* orthorhombic CsLiPm2S4 (Cmcm): r2SCAN+rVV10 shifted to the HSE06 gap long-wavelength refractive index 2.26, ion-clamped dielectric constant 5.09, real refractive index (589 nm) 2.38, long-wavelength Δn 0.049, birefringence value (Δn) at λ = 589 nm 0.067, absorption threshold for vertical transitions at α = 1 μm⁻¹ 3.12 eV
* rhombohedral Y3Ag3ZrSe8 (R-3m): r2SCAN+rVV10 shifted to the HSE06 gap long-wavelength refractive index 2.76, ion-clamped dielectric constant 7.61, real refractive index (589 nm) 3.16, long-wavelength Δn 0.124, birefringence value (Δn) at λ = 589 nm 0.238, absorption threshold for vertical transitions at α = 1 μm⁻¹ 2.23 eV
* Cm(NO3)(OH)2 (P21): r2SCAN+rVV10 shifted to the HSE06 gap long-wavelength refractive index 1.80, ion-clamped dielectric constant 3.23, real refractive index (589 nm) 1.82, long-wavelength Δn 0.141, birefringence value (Δn) at λ = 589 nm 0.150, V_d 47
* ZnGeSe2 (P3m1): r2SCAN+rVV10 shifted to the HSE06 gap long-wavelength refractive index 3.23, ion-clamped dielectric constant 10.5, real refractive index (589 nm) 4.16, long-wavelength Δn 0.115, birefringence value (Δn) at λ = 589 nm 0.097, absorption threshold for vertical transitions at α = 1 μm⁻¹ 1.90 eV
* triclinic C8H10Br2N6O2Zn (P-1): r2SCAN+rVV10 shifted to the HSE06 gap long-wavelength refractive index 1.79, ion-clamped dielectric constant 3.21, real refractive index (589 nm) 1.84, long-wavelength Δn 0.236, birefringence value (Δn) at λ = 589 nm 0.262, V_d 24
* Pb2O(SeO4) (C2/m): r2SCAN shifted to the HSE06 gap long-wavelength refractive index 2.02, ion-clamped dielectric constant 4.08, real refractive index (589 nm) 2.07, long-wavelength Δn 0.065, birefringence value (Δn) at λ = 589 nm 0.072, V_d 27
* RbMnBr4 (C2/c): r2SCAN+U+rVV10 shifted to the HSE06 gap long-wavelength refractive index 2.54, ion-clamped dielectric constant 6.47, real refractive index (589 nm) 1.82, long-wavelength Δn 0.407, birefringence value (Δn) at λ = 589 nm 0.182, absorption threshold for vertical transitions at α = 1 μm⁻¹ 1.04 eV
* MnGa2SeS3 (P1): r2SCAN shifted to the HSE06 gap long-wavelength refractive index 2.35, ion-clamped dielectric constant 5.50, real refractive index (589 nm) 2.46, long-wavelength Δn 0.028, birefringence value (Δn) at λ = 589 nm 0.033, V_d 15
* orthorhombic CdH2SCl2 (Cmc21): r2SCAN+rVV10 shifted to the HSE06 gap long-wavelength refractive index 1.85, ion-clamped dielectric constant 3.41, real refractive index (589 nm) 1.88, long-wavelength Δn 0.069, birefringence value (Δn) at λ = 589 nm 0.073, V_d 33
* AgHf2(PO4)3 (R-3c): r2SCAN shifted to the HSE06 gap long-wavelength refractive index 1.67, ion-clamped dielectric constant 2.80, real refractive index (589 nm) 1.69, long-wavelength Δn 0.027, birefringence value (Δn) at λ = 589 nm 0.029, V_d 59
* ZnCoF5 (C2/c): r2SCAN+U shifted to the HSE06 gap long-wavelength refractive index 1.61, ion-clamped dielectric constant 2.58, real refractive index (589 nm) 1.64, long-wavelength Δn 0.177, birefringence value (Δn) at λ = 589 nm 0.208, V_d 25
* monoclinic Sr2Bi2O2Se3 (C2/m): r2SCAN shifted to the HSE06 gap + spin-orbit coupling long-wavelength refractive index 3.14, ion-clamped dielectric constant 9.89, real refractive index (589 nm) 3.92, long-wavelength Δn 1.158, birefringence value (Δn) at λ = 589 nm 1.927, absorption threshold for vertical transitions at α = 1 μm⁻¹ 1.28 eV
* orthorhombic SrCaMgAs2 (Cmc21): r2SCAN+rVV10 shifted to the HSE06 gap long-wavelength refractive index 2.78, ion-clamped dielectric constant 7.73, real refractive index (589 nm) 3.23, long-wavelength Δn 0.026, birefringence value (Δn) at λ = 589 nm 0.016, absorption threshold for vertical transitions at α = 1 μm⁻¹ 2.10 eV
* trigonal CaBiRuO6 (P-31c): r2SCAN shifted to the HSE06 gap long-wavelength refractive index 2.48, ion-clamped dielectric constant 6.14, real refractive index (589 nm) 2.97, long-wavelength Δn 0.518, birefringence value (Δn) at λ = 589 nm 1.068, absorption threshold for vertical transitions at α = 1 μm⁻¹ 2.22 eV
* orthorhombic Ba2MgP2 (Ibam): r2SCAN+rVV10 shifted to the HSE06 gap long-wavelength refractive index 2.76, ion-clamped dielectric constant 7.59, real refractive index (589 nm) 3.16, long-wavelength Δn 0.140, birefringence value (Δn) at λ = 589 nm 0.146, absorption threshold for vertical transitions at α = 1 μm⁻¹ 1.32 eV
* tetragonal Cs2MgCdAs2 (P-4m2): r2SCAN+rVV10 shifted to the HSE06 gap long-wavelength refractive index 2.75, ion-clamped dielectric constant 7.58, real refractive index (589 nm) 3.18, long-wavelength Δn 0.145, birefringence value (Δn) at λ = 589 nm 0.197, absorption threshold for vertical transitions at α = 1 μm⁻¹ 1.42 eV
* monoclinic HgGa2Cl8 (C2/m): r2SCAN+rVV10 shifted to the HSE06 gap long-wavelength refractive index 1.80, ion-clamped dielectric constant 3.24, real refractive index (589 nm) 1.84, long-wavelength Δn 0.078, birefringence value (Δn) at λ = 589 nm 0.085, V_d 29
* monoclinic RbPbMnCl5 (C2/c): r2SCAN+U+rVV10 shifted to the HSE06 gap long-wavelength refractive index 1.76, ion-clamped dielectric constant 3.11, real refractive index (589 nm) 1.81, long-wavelength Δn 0.030, birefringence value (Δn) at λ = 589 nm 0.032, V_d 26
* tetragonal AgPbInF6 (P42nm): r2SCAN shifted to the HSE06 gap long-wavelength refractive index 1.61, ion-clamped dielectric constant 2.58, real refractive index (589 nm) 1.63, long-wavelength Δn 0.031, birefringence value (Δn) at λ = 589 nm 0.033, V_d 40
* tetragonal RbNaCu2F8 (I-4): r2SCAN shifted to the HSE06 gap long-wavelength refractive index 1.63, ion-clamped dielectric constant 2.66, real refractive index (589 nm) 1.67, long-wavelength Δn 0.329, birefringence value (Δn) at λ = 589 nm 0.374, V_d 19
* orthorhombic TlAmBr3 (Cmcm): r2SCAN+rVV10 shifted to the HSE06 gap long-wavelength refractive index 2.13, ion-clamped dielectric constant 4.52, real refractive index (589 nm) 2.35, long-wavelength Δn 0.127, birefringence value (Δn) at λ = 589 nm 0.297, absorption threshold for vertical transitions at α = 1 μm⁻¹ 1.72 eV
* Na2SrOsCl8 (P2/m): r2SCAN+rVV10 shifted to the HSE06 gap long-wavelength refractive index 1.83, ion-clamped dielectric constant 3.37, real refractive index (589 nm) 1.91, long-wavelength Δn 0.088, birefringence value (Δn) at λ = 589 nm 0.150, absorption threshold for vertical transitions at α = 1 μm⁻¹ 1.96 eV
* KSiSe3 (P-1): r2SCAN+rVV10 shifted to the HSE06 gap long-wavelength refractive index 2.44, ion-clamped dielectric constant 5.94, real refractive index (589 nm) 2.75, long-wavelength Δn 0.597, birefringence value (Δn) at λ = 589 nm 1.065, absorption threshold for vertical transitions at α = 1 μm⁻¹ 2.50 eV
* SrO (P63/mmc): r2SCAN shifted to the HSE06 gap long-wavelength refractive index 1.75, ion-clamped dielectric constant 3.07, real refractive index (589 nm) 1.79, long-wavelength Δn 0.033, birefringence value (Δn) at λ = 589 nm 0.037, V_d 31 [experiment: SrO (Fm-3m): refractive index = 1.871 (at 589 nm); SrO (NaCl type, Fm-3m): electronic permittivity = 3.31]